formula; symmetry; system; method; remark; result
Y2ScN3; P-3m1; -; r2SCAN meta-GGA; -; ω_LO,max 604 cm^-1
CdGeP2 chalcopyrite; -; -; HSE06 + SOC; -; "thermopower S (undoped, a direction, 900 K) -490 μV K⁻¹; undoped c-axis Seebeck coefficient at 900 K -444 μV K⁻¹"
CaCu3Fe2Sb2O12; Pn-3; at 300 K; r²SCAN+U; -; "cubic force at classical thermal amplitudes (% of harmonic) 15; four-phonon percentage of the total scattering rate of heat-carrying phonons 6; percentage of lattice thermal conductivity from wave-like tunnelling 9"
BiTeO4; Cc; -; r2SCAN meta-GGA; -; computed E_g of the non-polar reference phase 0.16 eV
RbV(SO4)2; No. 148; 600 K; r²SCAN+U; -; "lattice thermal conductivity along the a axis 1.7 W/m-K; κ_L along b 1.7 W/m-K; κ_L along c 0.72 W/m-K"
Mg6Sn2Si; No. 71; p-type carriers; r²SCAN + SOC; The undoped crystal's own electrons and holes change the coefficient by 10 μV/K or more up to 10¹⁸ per cm³ at 300 K, up to 10¹⁹ at 600 K and up to 10²⁰ at 900 K, and the second set's often at heavier doping and lower temperature too. Those values, of which some even have their sign reversed, hang on the gap, and on giving electrons and holes the same relaxation time. r2SCAN usually makes a gap too narrow. HSE06 gives these bands a gap of 0.26 eV; "Seebeck coefficient at 300 K and a carrier concentration of 1e+18 cm⁻³ 348 μV K⁻¹; Seebeck coefficient at 300 K and a carrier concentration of 1e+19 cm⁻³ 226 μV K⁻¹; Seebeck coefficient at 300 K and a carrier concentration of 1e+20 cm⁻³ 110 μV K⁻¹; Seebeck coefficient at 300 K and a carrier concentration of 1e+21 cm⁻³ 35 μV K⁻¹"
ScNb3(PO4)6; No. 146; electrons as charge carriers; HSE06 + SOC; The electrons are so heavy that they may hop rather than move in bands, which the calculation assumes; "Seebeck coefficient at 600 K and a carrier concentration of 1e+18 cm⁻³ -772 μV K⁻¹; Seebeck coefficient at 600 K and a carrier concentration of 1e+19 cm⁻³ -573 μV K⁻¹; Seebeck coefficient at 600 K and a carrier concentration of 1e+20 cm⁻³ -374 μV K⁻¹; Seebeck coefficient at 600 K and a carrier concentration of 1e+21 cm⁻³ -173 μV K⁻¹"
CsAg3S2; No. 12; -; r2SCAN meta-GGA; -; "nearest-neighbour Ag–S distance 2.46 angstrom; nearest-neighbour Cs–S distance 3.54 angstrom"
Y2Cu2O2TeS; No. 99; -; r2SCAN meta-GGA; -; "first moment of the normalized yttrium partial phonon density of states 173 cm^-1; first moment of the normalized copper partial phonon density of states 95 cm^-1; first moment of the normalized oxygen partial phonon density of states 428 cm^-1; first moment of the normalized tellurium partial phonon density of states 107 cm^-1; first moment of the normalized sulfur partial phonon density of states 226 cm^-1"
Cu2CdSnTe3Se; Cm; holes; HSE06 + SOC; -; "Seebeck coefficient at 600 K and a carrier concentration of 1e+18 cm⁻³ 478 μV K⁻¹; Seebeck coefficient at 600 K and a carrier concentration of 1e+19 cm⁻³ 336 μV K⁻¹; Seebeck coefficient at 600 K and a carrier concentration of 1e+20 cm⁻³ 171 μV K⁻¹; Seebeck coefficient at 600 K and a carrier concentration of 1e+21 cm⁻³ 65 μV K⁻¹"
Ba2ZnMoN4; No. 59; -; r2SCAN meta-GGA; -; "slope of ω(P) for the highest-energy phonon 5.3 cm-1/GPa; −∂ln ν/∂ln V for the topmost phonon mode 0.53; lowest Grüneisen parameter among modes from 50 cm-1 upward -0.12; K 91 GPa"
MgTeO4; No. 13; -; r2SCAN meta-GGA; -; static dielectric constant ε_0 9.7